Computed values

Formula; Symmetry; Case; Functional; Remark; Result
WPd2; I4/mmm; Mo substitutional on W, with 11.1% molybdenum; DFT (r2SCAN); -; "a 2.753 Å; unit cell dimension c 11.95 Å; average of the 12 shortest interatomic distances from the doping site 2.749 Å; change in average atomic volume -0.151 %"
TaMo2N3(10-10); P-31m; 8.6-Å-thick slab; HSEsol; -; density of states N(E) averaged over approximately EF ± 0.2 eV 0.388 states/eV per atom
IrPdSi2; P2_1/m; -; DFT (r2SCAN); without LO-TO splitting; highest optical phonon frequency at Γ 431 cm-1
MgCd2SSe2(11-20); P3m1; 9.7-Å-thick slab; HISS+SOC; -; ionization energy 5.6 eV
TiMoC; -; (11-20) film, about 8 Å thick; hybrid DFT (HSE06); -; workfunction 3.3 eV
TiSi3TaC5; P3m1; neutral missing Ti atom, 40-atom supercell; WC; -; density of states N(E) averaged over approximately EF ± 0.4 eV 0.212 states/eV per atom
SiO2; P6322; Re substituting for Si, 25% Re; PBEsol+SOC; doubtful: differences from other cells or methods may come from unequal k-meshes, smearings or other settings; maximum local spin moment 0.758 μB
WMoAl2N4(11-20); P3m1; 7.5-Å-thick slab; r²SCAN+SOC; -; workfunction 3.7 eV
Cu2CdAlTe4; Fmm2; -; DFT (r2SCAN); -; volume per atom 29 A^3/atom
Y2RhAl4Ge2; I4/mmm; -; WC; -; calculated band gap 0.0 eV
NiCu3Al6(11-20); P3m1; 4.1-Å-thick slab; DFT (r2SCAN); -; "average nearest-neighbour interatomic distance 2.441 Å; slab thickness between the outermost nuclei 2.207 Å; smallest interatomic separation 2.399 Å"
BiAlO3; P4mm; Sb substitutional on Bi, 1/8 substitution; rVV10; doubtful: it includes the strain energy of another functional's geometry; substitution energy E_sub 0.2 eV